DFT results

Formula & Symmetry & System & Functional & Remark & Result \\
\hline
In$_3$GaP$_2$Sb$_2$ & R3m & - & r2SCAN+D3(BJ) & - & density of states within about 0.4 eV of the Fermi level 0.031 states/eV per atom \\
Mn$_8$N & Fm$\bar{3}$m & carbon atom occupying a nitrogen lattice site (CN), 1/4 substitution & DFT-PBEsol & doubtful & density of states within about 0.4 eV of the Fermi level 1.047 states/eV per atom; spin polarisation near the Fermi level -12.72 %; net spin moment of the cell 1.451 μB; largest spin moment on one atom 2.034 μB \\
Ti5TaRu6 & Immm & neutral Ta-on-Ru antisite (next to 2 Ta and 6 Ti), 24-atom cell & DFT-HSE06 & doubtful: the average over energy may be far from the value at the Fermi level itself, and can even change the other way & density of states within about 0.4 eV of the Fermi level 0.240 states/eV per atom \\
Zr4GaC2P & P-6m2 & Hf substituting for Zr (site 2 of 2), 6.25% Hf & mBEEF & - & density of states within about 0.4 eV of the Fermi level 0.359 states/eV per atom \\
ordered Sc$_4$Se$_{2.5}$S$_{0.5}$ & Immm & - & DFT-r2SCAN & - & density of states within about 0.4 eV of the Fermi level 0.591 states/eV per atom; energy of mixing from Sc4S3 and Sc4Se3 in the Cmmm structure 8.352 meV/atom \\
Sc$_6$PAs$_5$ & C2/m & - & SG4 & - & density of states within about 0.4 eV of the Fermi level 0.157 states/eV per atom \\
TaNb$_2$WCo$_8$ & P3m1 & vanadium atom occupying a niobium lattice site (next to 12 Co, 1 Nb and 3 W), 1/6 substitution & DFT-HSE06 & - & density of states within about 0.4 eV of the Fermi level 0.809 states/eV per atom \\
Al3BN2P2 & P3m1 & neutral N vacancy (next to 1 B), 32-atom cell & vdW-DF-cx & - & density of states within about 0.4 eV of the Fermi level 0.146 states/eV per atom \\
NbMoCN & P$\bar{6}$m2 & neutral molybdenum vacancy (VMo), 32 atoms/cell & DFT-HSE06 & - & density of states within about 0.4 eV of the Fermi level 0.319 states/eV per atom \\
TaW$_4$S$_9$Te & R3m & neutral tellurium antisite on the tungsten site (TeW) (site 1 of 4), 45 atoms/cell & optB88-vdW & - & density of states within about 0.4 eV of the Fermi level 0.214 states/eV per atom \\
Nb$_3$MoN$_4$ & Amm2 & carbon atom occupying a nitrogen lattice site (CN) (next to 1 Mo and 5 Nb), 25% C-doped & DFT-HSE06 & - & density of states within about 0.4 eV of the Fermi level 0.084 states/eV per atom \\
Mg$_3$Sc$_2$Au$_2$Zn & P$\bar{4}$m2 & - & DFT-r2SCAN & - & density of states within about 0.4 eV of the Fermi level 0.459 states/eV per atom \\
MAX-phase Mo$_2$GaC & - & sulfur atom occupying a carbon lattice site (SC), 1/8 substitution & vdW-DF2 & - & density of states within about 0.4 eV of the Fermi level 0.657 states/eV per atom \\
V$_2$GaC MAX phase & - & - & HLE17 & - & density of states within about 0.4 eV of the Fermi level 0.676 states/eV per atom \\
Pd$_3$Ni$_7$ & P$\bar{6}$m2 & iron atom occupying a nickel lattice site (FeNi) (site 2 of 4), 14.3% Fe-doped & DFT-r2SCAN & - & density of states within about 0.4 eV of the Fermi level 1.205 states/eV per atom; spin polarisation near the Fermi level -61.81 %; net spin moment of the cell 8.232 μB; largest spin moment on one atom 2.990 μB \\
CoNi$_2$Sb & P4/mmm & - & DFT-HSE06 & - & density of states within about 0.4 eV of the Fermi level 0.500 states/eV per atom; shear modulus (Hill average) 88.24 GPa; Young's modulus (Hill average) 231.1 GPa; elastic constant C11 313.4 GPa; elastic constant C12 136.9 GPa; elastic constant C13 152.0 GPa \\
Ca5In2 & C2/c & neutral Ca vacancy (13-fold site), 28-atom cell & r2SCAN-L & - & density of states within about 0.4 eV of the Fermi level 0.786 states/eV per atom \\
LaU3As4 & Pm-3m & - & DFT-r2SCAN & - & density of states within about 0.4 eV of the Fermi level 0.991 states/eV per atom; spin polarisation near the Fermi level 79.52 %; largest spin moment on one atom 2.516 μB; energy of mixing from UAs and LaAs in the Fm-3m structure 6.459 meV/atom \\
ordered W$_{0.75}$Mo$_{0.25}$Ru$_3$ & Pmm2 & neutral ruthenium vacancy (VRu) (site 5 of 8), 32 atoms/cell & DFT-r2SCAN & - & density of states within about 0.4 eV of the Fermi level 0.947 states/eV per atom \\
W3Mo & I4/mmm & neutral W vacancy (site 1 of 3), 32-atom cell & DFT-PBEsol & - & density of states within about 0.4 eV of the Fermi level 0.566 states/eV per atom \\
Sc$_5$Rh$_2$Au & Fmmm & - & DFT-r2SCAN & - & density of states within about 0.4 eV of the Fermi level 0.843 states/eV per atom \\
WMoS2Te2 & P21/m & P substituting for S (next to 3 W), 1 in 8 & optB88-vdW & - & density of states within about 0.4 eV of the Fermi level 0.374 states/eV per atom \\
La$_4$Ge$_3$ & I$\bar{4}$3d & bismuth atom occupying a germanium lattice site (BiGe), 1/12 substitution & MS-PBEl & doubtful & density of states within about 0.4 eV of the Fermi level 0.578 states/eV per atom \\
NbSi$_3$C$_4$ & Pm & nitrogen atom occupying a carbon lattice site (NC) (site 1 of 8), 1/16 substitution & mBEEF & - & density of states within about 0.4 eV of the Fermi level 0.206 states/eV per atom \\